First-principles data

orthorhombic BaK2Te2 in Cmc2_1 was studied in the RPA on formation and cohesion (on r2SCAN's orbitals), where its formation energy by the RPA equals -1.52 eV per atom.